At the DFT-r2SCAN level, Ag8PdCa3 [R3m] shows a nearest neighbours (Ag–Ag) of 2.77 Å, a nearest neighbours (Ca–Ag) of 3.08 Å and a nearest neighbours (Pd–Ag) of 3.10 Å.
According to r²SCAN+U+rVV10, K3Mn2Br3Cl4 [Immm] has a nearest neighbours (Mn–Cl) of 2.46 Å, a nearest neighbours (Mn–Br) of 2.66 Å, a nearest neighbours (K–Cl) of 3.05 Å and a nearest neighbours (K–Br) of 3.34 Å.
According to DFT-r2SCAN, Sc2MgF8 [C2/m] has a nearest neighbours (Mg–F) of 1.90 Å and a nearest neighbours (Sc–F) of 1.95 Å.
At the DFT-r2SCAN level, Zr8In2C3N3 [P-3m1] shows a nearest neighbours (Zr–C) of 2.24 Å, a nearest neighbours (Zr–N) of 2.27 Å and a nearest neighbours (Zr–In) of 3.13 Å.
According to r²SCAN+rVV10, AgTl2I3 [R-3] has a nearest neighbours (Ag–I) of 2.78 Å, a nearest neighbours (Ag–Ag) of 3.10 Å and a nearest neighbours (Tl–I) of 3.42 Å.
At the DFT-r2SCAN level, RuSrGe3 [P6_3/mmc] shows a nearest neighbours (Ru–Ge) of 2.53 Å and a nearest neighbours (Sr–Ge) of 3.09 Å.
At the DFT-r2SCAN level, Mo3TaZr2 [R-3m] shows a nearest neighbours (Mo–Mo) of 2.68 Å, a nearest neighbours (Ta–Mo) of 2.73 Å and a nearest neighbours (Zr–Ta) of 3.15 Å.
According to DFT-r2SCAN, PdHgP2O7 [C2/c] has a nearest neighbours (P–O) of 1.52 Å, a nearest neighbours (Pd–O) of 2.00 Å and a nearest neighbours (Hg–O) of 2.06 Å.
At the r²SCAN+U level, Cs2WOF5 [I4mm] shows a nearest neighbours (W–O) of 1.73 Å, a nearest neighbours (W–F) of 1.97 Å and a nearest neighbours (Cs–F) of 3.18 Å.
According to DFT-r2SCAN, Rh2AgZn3 [Cmmm] has a nearest neighbours (Rh–Zn) of 2.56 Å and a nearest neighbours (Ag–Zn) of 2.62 Å.
According to r²SCAN+U, V3CrZn2O8 [R-3] has a nearest neighbours (Zn–O) of 1.96 Å, a nearest neighbours (Cr–O) of 2.00 Å and a nearest neighbours (V–O) of 2.00 Å.
According to r²SCAN+rVV10, ZnLaTlTe3 [Cmcm] has a nearest neighbours (Zn–Te) of 2.65 Å, a nearest neighbours (La–Te) of 3.20 Å and a nearest neighbours (Tl–Te) of 3.48 Å.
At the r²SCAN+rVV10 level, Zr6CsCI14 [Cmce] shows a nearest neighbours (Zr–C) of 2.26 Å, a nearest neighbours (Zr–I) of 2.87 Å and a nearest neighbours (Cs–I) of 3.85 Å.
At the r²SCAN+rVV10 level, Bi5AgS8 [F-43m] shows a nearest neighbours (Ag–S) of 2.60 Å and a nearest neighbours (Bi–S) of 2.66 Å.
According to DFT-r2SCAN, Mn4ZrSc [F-43m] has a nearest neighbours (Mn–Mn) of 2.59 Å, a nearest neighbours (Sc–Mn) of 3.04 Å and a nearest neighbours (Zr–Mn) of 3.04 Å.
At the DFT-r2SCAN level, Sc5P2 [P-1] shows a nearest neighbours (Sc–P) of 2.63 Å.
At the DFT-r2SCAN level, FeTa3 [Pm-3n] shows a nearest neighbours (Ta–Ta) of 2.54 Å and a nearest neighbours (Ta–Fe) of 2.84 Å.
According to r²SCAN+rVV10, In2MgNaBr5 [Cmc2_1] has a nearest neighbours (Mg–Br) of 2.70 Å, a nearest neighbours (Na–Br) of 2.74 Å and a nearest neighbours (In–Br) of 3.12 Å.
At the r²SCAN+rVV10 level, Nb2AuSe6 [C2/m] shows a nearest neighbours (Au–Se) of 2.51 Å and a nearest neighbours (Nb–Se) of 2.61 Å.
According to DFT-r2SCAN, TcUK2O6 [Fm-3m] has a nearest neighbours (Tc–O) of 2.01 Å, a nearest neighbours (U–O) of 2.09 Å and a nearest neighbours (K–O) of 2.90 Å.
According to DFT-r2SCAN, AlNiNb [Imma] has a nearest neighbours (Ni–Ni) of 2.44 Å, a nearest neighbours (Ni–Al) of 2.45 Å and a nearest neighbours (Nb–Ni) of 2.84 Å.
At the DFT-r2SCAN level, La3Rh4P4 [Immm] shows a nearest neighbours (Rh–P) of 2.37 Å and a nearest neighbours (La–P) of 3.11 Å.
According to r²SCAN+rVV10, PuAgK2Cl8 [P2/m] has a nearest neighbours (Ag–Cl) of 2.37 Å, a nearest neighbours (Pu–Cl) of 2.58 Å and a nearest neighbours (K–Cl) of 3.02 Å.
At the DFT-r2SCAN level, Ga2Bi2Cs2O7 [P-3m1] shows a nearest neighbours (Ga–O) of 1.81 Å, a nearest neighbours (Bi–O) of 2.06 Å and a nearest neighbours (Cs–O) of 3.19 Å.
According to r²SCAN+rVV10, Rb3Pm3ThSe8 [R-3m] has a nearest neighbours (Th–Se) of 2.92 Å, a nearest neighbours (Pm–Se) of 2.95 Å and a nearest neighbours (Rb–Se) of 3.44 Å.
According to DFT-r2SCAN, WCa2O5 [P2_1/c] has a nearest neighbours (W–O) of 1.87 Å and a nearest neighbours (Ca–O) of 2.30 Å.
According to r²SCAN+U, FeHPO4 [Pnma] has a nearest neighbours (H–O) of 1.21 Å, a nearest neighbours (P–O) of 1.50 Å and a nearest neighbours (Fe–O) of 1.91 Å.
According to r²SCAN+U, SnMn4O8 [C2/m] has a nearest neighbours (Mn–O) of 1.87 Å and a nearest neighbours (Sn–O) of 2.02 Å.
According to DFT-r2SCAN, Zn2Ir2Cr [I4/mmm] has a nearest neighbours (Zn–Zn) of 2.58 Å and a nearest neighbours (Cr–Ir) of 2.60 Å.
According to r²SCAN+U, Sr5Mn3O12F [P63/m] has a nearest neighbours (Mn–O) of 1.68 Å, a nearest neighbours (Sr–F) of 2.44 Å and a nearest neighbours (Sr–O) of 2.50 Å.
According to DFT-r2SCAN, In2Nb2Ti [R-3m] has a nearest neighbours (Ti–Nb) of 2.79 Å and a nearest neighbours (In–In) of 2.86 Å.
According to DFT-r2SCAN, HgMgS2 [P3m1] has a nearest neighbours (Mg–S) of 2.46 Å and a nearest neighbours (Hg–S) of 2.55 Å.